First-principles data

rev-vdW-DF2 run on bare W(110), ordered monolayer of the phosphonic acid C12H27O3P (R-PO(OH)2 → RPO3H* + ½ H2, R = dodecyl), 3.54 molecules per nm², 1 per cell (remark: this kind of calculation missed its lab check; such tilts were far too large) finished: inclination of the molecular tails to the surface normal = 50 deg
rev-vdW-DF2 run on adsorbate-free Ru(0001) surface, ordered monolayer of the carboxylic acid C13H10O2 (R-COOH → RCOO* + ½ H2, R = biphenyl-4-yl), packing density 3.17 molecules/nm², 1 per supercell (remark: this kind of calculation missed its lab check; such tilts were far too large) finished: inclination of the molecular tails to the surface normal = 41 deg
rev-vdW-DF2 run on pristine (001) facet of monoclinic-phase HfO2, ordered monolayer of the phosphonic acid C11H25O3P (R-PO(OH)2 → RPO3H* + H*, R = undecyl, H* on a surface anion), packing density 3.79 molecules/nm², 1 per supercell (remark: this kind of calculation missed its lab check; such tilts were far too large; includes a rearrangement of the surface) finished: inclination of the molecular tails to the surface normal = 49 deg